Crystal; Space group; Case; observed; Theory; Calculated band gap [eV]
ZnIn2GeP4; I-42m, tetragonal; -; -; r2SCAN; 1.26
Ni2AsSe2; -; two-dimensional crystal; -; HSE06+D3(BJ); 0.00
K6OS2; P-3m1, trigonal; -; -; CAM-B3LYP; 5.89
molybdenum tungsten boride (MoWB); P4/mbm, tetragonal; superlattice, 1/1 stacking; -; BLYP; 0.00
hafnium zirconium titanium telluride (HfZrTi2Te8); P2/m, monoclinic; superlattice, 1/1 stacking; -; SCAN; 0.00
Sc2Ag2Cu2InGa; P-4m2, tetragonal; superlattice, 1/1 stacking; -; r2SCAN; 0.00
rhenium boride (ReB); I41/amd, tetragonal; -; -; rSCAN; 0.00
Nb-Ir compound NbIr3; Pm-3m, cubic; -; -; PBEsol; 0.00
Sr-Al-In-Bi compound Sr2AlInBi4; P4/mmm, tetragonal; superlattice, 1/1 stacking; -; HISS+SOC; 0.00
CsRbH2Te2; P21/m, monoclinic; superlattice, 2/2 stacking; -; r2SCANh; 3.44
BaAg2SbAs; P4/mmm, tetragonal; superlattice, 2/2 stacking; -; TM; 0.00
cesium rubidium potassium arsenide (Cs3RbK2As2); P3m1, trigonal; -; -; HSE06; 0.55
ceria (CeO2); Fm-3m, cubic; -; band gap = 3.2 eV (cubic); PBEsol; 1.98
KAu2P; I-42d; -; -; PBEsol; 0.62
cesium zinc arsenide (CsZnAs); P63/mmc, hexagonal; -; -; HSE06; 1.16
NbMoWAl; P4/mmm; 1 + 1 superlattice; -; HSE06; 0.00
Hf-Zr-Pt-Pd compound Hf3Zr3PtPd; R-3, rhombohedral; superlattice, 2/2 stacking; -; r2SCAN-L; 0.00
Rh-Pt-Al compound RhPt2Al2; Cmmm, orthorhombic; -; -; HSE06; 0.00
LaRu2AsSi; I4mm; -; -; HSE12s+SOC; 0.00
calcium indium sulfide (Ca2In2S5); -; two-dimensional crystal, bilayer, 180° twist, S on top of S; -; GW (G0W0 from r2SCAN); 2.42
SrCaF4; P4/nmm; 2 + 2 superlattice; -; LDA (VWN); 6.61
Na4SiGeO6; Cm; 1 + 1 superlattice; -; GW (G0W0 from HSE06); 6.81
yttrium bismuth indium oxide (YBiIn2O6); P-3m1, trigonal; superlattice, 1/1 stacking; -; evGW0@PBEsol; 2.22
LuScH2Br4; P-6m2, hexagonal; superlattice, 1/1 stacking; -; HSE06+D3(BJ); 3.78